Simulation summary

| Crystal | Symmetry | Case | Method | Result | measured |
|---|---|---|---|---|---|
| Ti2NiB2 | Cmmm | - | r2SCAN | density 5.59 g/cm3; energy relative to the most stable decomposition products 24 meV per atom; cohesive energy 6.07 eV per atom; density of states at the Fermi level 0.61 per eV per atom | - |
| Hf5CoSn3 intermetallic | P6_3/mcm | - | r2SCAN | density 11.86 g/cm3; energy relative to the most stable decomposition products 18 meV per atom; cohesive energy 5.56 eV per atom; density of states at the Fermi level 0.67 per eV per atom | - |
| RbMg4Sn3 intermetallic | P4/mmm | - | r2SCAN | density 3.92 g/cm3; energy relative to the most stable decomposition products 23 meV per atom; cohesive energy 2.44 eV per atom; density of states at the Fermi level 0.28 per eV per atom | - |
| AgSb2F12 | P-1 | - | r²SCAN+rVV10 | density 4.69 g/cm3; energy relative to the most stable decomposition products -20 meV per atom; cohesive energy 3.52 eV per atom | - |
| alpha-Cu3V2O8 | - | - | r²SCAN+U | density 4.50 g/cm3; energy relative to the most stable decomposition products 6 meV per atom | density = 4.5 g/cm³ (mcbirneyite, calculated from X-ray cell) |
| cadmium manganese telluride (Cd3MnTe4) | Pmm2 | - | r²SCAN+rVV10 | density 5.57 g/cm3; energy relative to the most stable decomposition products 9 meV per atom; cohesive energy 2.70 eV per atom | - |
| Rb6Li2MnW6O24·12H2O | R-3m | - | r²SCAN+U+rVV10 | density 4.28 g/cm3; energy relative to the most stable decomposition products 12 meV per atom | - |
| silver iron gallium telluride (AgFe2GaTe4) | I-42m | - | r²SCAN+rVV10 | density 5.77 g/cm3; energy relative to the most stable decomposition products 83 meV per atom; cohesive energy 3.38 eV per atom | - |
| Cd4SeS3 | Pmn2_1 | - | r²SCAN+rVV10 | density 5.02 g/cm3; energy relative to the most stable decomposition products 2 meV per atom; cohesive energy 2.93 eV per atom | - |
| P4O3S6 | P2_1/m | - | r²SCAN+D4 | density 2.19 g/cm3; energy relative to the most stable decomposition products 11 meV per atom | density = 2.13 g/cm³ (monoclinic) |
| zirconium niobium nitride (ZrNb3N4) | Pm-3m | - | r2SCAN | density 8.00 g/cm3; energy relative to the most stable decomposition products 185 meV per atom; cohesive energy 6.82 eV per atom; density of states at the Fermi level 0.45 per eV per atom | - |
| lithium barium phosphide (Li2BaP2) | I4/mmm | - | r²SCAN+rVV10 | density 3.59 g/cm3; energy relative to the most stable decomposition products -30 meV per atom; cohesive energy 3.52 eV per atom | - |
| iron zirconium fluoride (FeZrF6) | P-1 | - | r²SCAN+U | density 3.49 g/cm3; energy relative to the most stable decomposition products 20 meV per atom | - |
| barium lanthanum hydride (Ba3LaH8) | Pm-3m | - | PBE0 | density 4.06 g/cm3; energy relative to the most stable decomposition products 60 meV per atom | - |
| ZnInSbTe | R3m | - | r²SCAN+rVV10 | density 5.64 g/cm3; energy relative to the most stable decomposition products 43 meV per atom; cohesive energy 2.73 eV per atom | - |
| KMgBi | P4/nmm | - | r2SCAN | density 4.48 g/cm3; energy relative to the most stable decomposition products -148 meV per atom; cohesive energy 2.24 eV per atom | - |
| CrAl3 intermetallic | I4/mmm | no spin | r2SCAN | density 3.98 g/cm3; cohesive energy 3.60 eV per atom; density of states at the Fermi level 1.276 per eV per atom | - |
| Sb2Te3 | Pnma | - | r²SCAN+rVV10 | density 6.18 g/cm3; energy relative to the most stable decomposition products 29 meV per atom; cohesive energy 2.72 eV per atom | Sb2Te3 (R-3m): cohesive energy = 2.53 eV per atom (heats of formation); Sb2Te3 (rhombohedral, R-3m): density = 6.5 g/cm³ |
| magnesium zirconium oxide (MgZrO3) | R-3 | - | r2SCAN | density 4.68 g/cm3; energy relative to the most stable decomposition products 70 meV per atom; cohesive energy 6.55 eV per atom | - |
| RbZnSn3 | Cmcm | - | r2SCAN | density 5.79 g/cm3; energy relative to the most stable decomposition products 70 meV per atom; cohesive energy 2.55 eV per atom; density of states at the Fermi level 0.27 per eV per atom | - |
| strontium calcium germanide (SrCaGe) | Pnma | - | r2SCAN | density 3.63 g/cm3; energy relative to the most stable decomposition products -32 meV per atom; cohesive energy 3.31 eV per atom | - |
| rock-salt YAs | - | - | r2SCAN | density 5.51 g/cm3; energy relative to the most stable decomposition products -292 meV per atom; cohesive energy 5.31 eV per atom; density of states at the Fermi level 0.08 per eV per atom | density = 5.59 g/cm³ (298 K), cohesive energy = 1043 kJ/mol (heats of formation) |
| Rb2MnSe3 | Cmcm | - | r2SCAN | density 4.09 g/cm3; energy relative to the most stable decomposition products 76 meV per atom; cohesive energy 3.10 eV per atom; density of states at the Fermi level 0.10 per eV per atom | - |
| bcc Bi | - | - | r2SCAN | density 11.17 g/cm3; energy relative to the most stable decomposition products 228 meV per atom; cohesive energy 2.05 eV per atom; density of states at the Fermi level 0.63 per eV per atom | Bi (R-3m): cohesive energy = 2.15 eV per atom; Bi (rhombohedral, R-3m): density = 9.8 g/cm³ (298 K) |
| YFe4Si2 | Pnnm | - | r2SCAN | density 6.14 g/cm3; energy relative to the most stable decomposition products 31 meV per atom; cohesive energy 4.98 eV per atom; density of states at the Fermi level 0.42 per eV per atom | - |
| KZn(CO3)F | P-6c2 | - | r²SCAN+rVV10 | density 3.42 g/cm3; energy relative to the most stable decomposition products -24 meV per atom; cohesive energy 4.86 eV per atom | - |
| Sc2OSe2 | Pnma | - | r2SCAN | density 4.68 g/cm3; energy relative to the most stable decomposition products 60 meV per atom; cohesive energy 5.73 eV per atom | - |
| zinc indium tin phosphide (ZnIn2SnP4) | I-4 | - | r²SCAN+rVV10 | density 4.67 g/cm3; energy relative to the most stable decomposition products 3 meV per atom; cohesive energy 3.38 eV per atom | - |
| VCo intermetallic | Cmmm | no spin | r2SCAN | density 7.97 g/cm3; cohesive energy 4.71 eV per atom; density of states at the Fermi level 1.226 per eV per atom | - |
| rubidium calcium chloride (Rb3Ca2Cl7) | I4/mmm | - | r2SCAN | density 2.50 g/cm3; energy relative to the most stable decomposition products 16 meV per atom; cohesive energy 3.80 eV per atom | - |
| SmMoFe11 | Imm2 | - | r2SCAN | density 8.12 g/cm3; energy relative to the most stable decomposition products 69 meV per atom; density of states at the Fermi level 0.70 per eV per atom | - |
| potassium phosphide (K2P) | R-3m | - | r2SCAN | density 1.95 g/cm3; energy relative to the most stable decomposition products 35 meV per atom; cohesive energy 2.09 eV per atom | - |